{"compound": "NbSnS2", "space_group": "P63/mmc", "system": "neutral Sn vacancy, 32-atom cell, from the pure elements", "method": "r2SCAN", "remark": "doubtful: it includes the strain energy of another functional's geometry", "formation energy E_f [eV]": 0.8}
{"compound": "manganese metal (Mn)", "space_group": "No. 225", "system": "(001)-oriented surface, 3.5 Å thick", "method": "PBEsol", "remark": "doubtful", "D(E) averaged from about 0.2 eV below to about 0.2 eV above EF [states/eV per atom]": 1.662}
{"compound": "GaAsP2Se6", "space_group": "No. 146", "system": "two-dimensional (2D) nanosheet, 1 monolayer", "method": "optB88-vdW", "electron affinity (EA) [eV]": 4.5}
{"compound": "hexagonal lithium antimonide", "experimental value": "band gap = 1.0 eV (hexagonal, n-type photocathode)", "method": "GW (G0W0@PBE)", "computed band gap [eV]": 1.0}
{"compound": "beta-cuprous chloride (11-20)", "system": "3.8 Å thick", "method": "LDA", "valence band maximum below the vacuum level [eV]": 5.2}
{"compound": "orthorhombic lanthanum tantalate", "system": "neutral H interstitial defect, 24-site supercell, all Δμ = 0 relative to the elemental phases", "method": "r2SCAN", "remark": "doubtful: it includes the strain energy of another functional's geometry", "formation energy E_f [eV]": 2.0}
{"compound": "α-cristobalite silicon dioxide", "system": "neutral vacancy on the Si sublattice, O-rich environment, 24 atoms per supercell", "method": "MACE-MPA-0 (machine-learned potential)", "formation energy E_f [eV]": 7.0}
{"compound": "Ga3Ir (100)", "space_group": "No. 136", "system": "13.0 Å thick", "method": "r2SCAN", "D(E) averaged from about 0.2 eV below to about 0.2 eV above EF [states/eV per atom]": 0.352}